Simulation summary

CCHCHCCCHCHC* → CHCHCCCHCHC* + C* on Ir(100) was studied in rev-vdW-DF2 (remark: this method missed its lab check), where its ETS − EIS, with the adsorbed reactant as initial state equals 1.45 eV.
Within LAK with a full core hole on r2SCAN geometries, an O atom (neighbours Zn at 1.95 Å (which has 4 O), Zn at 2.00 Å (4 O), Zn at 2.01 Å (4 O), Zn at 2.02 Å (4 O)) in amorphous Ga-Zn oxide (Ga:Zn = 1:5) (defect-free, quenched sample 3, 1 eV broadening, energy scale calibrated to ZnO's measured peak) (remark: not checked against measurements; a learned potential made the glass) is found to have an O K-edge absorption cross section at the 1st of 4 peaks of 1.05 Mb, a X-ray absorption cross-section σ at the 2nd of 4 O K-edge peaks of 0.91 Mb, a maximum cross-section of the 3rd of 4 peaks in the O K-edge absorption spectrum of 0.47 Mb and an O K-edge XAS peak cross-section (peak 4 of 4) of 0.46 Mb.
SiF2I adsorbed on Si/Ti-terminated Ti5Si3(0001) was studied in optB88-vdW//rev-vdW-DF2 (remark: the same calculation in rev-vdW-DF2 missed its lab check; the program warned about an electronic state; some starts fell apart, so it may be short-lived), where its formation energy (gas-phase reference states: HF, SiH4, HI, H2) equals -5.47 eV.
interstitial-type O defect near the boundary of non-crystalline Al2O3 on non-crystalline InGaZnO4 (site 1.5 Å deep on the a-InGaZnO4 side of interface 2, coordination 1 Al + 1 O for q = 0, 1 Al + 2 In for q = -2) was studied in HSE06 (remark: one site in one model; a metastable level; the glass itself may hold the carrier; not converged with the cell's size; this method missed its lab check), where its (0/-1) charge transition level above the VBM of amorphous InGaZnO4 equals 1.67 eV, its separation between the amorphous InGaZnO4 conduction-band edge and the 0/-1 trap level, EC − Et equals 0.95 eV, its (0/-1) charge transition level above the VBM of amorphous Al2O3 equals 1.55 eV and its separation between the amorphous Al2O3 conduction-band edge and the 0/-1 trap level, EC − Et equals 3.88 eV.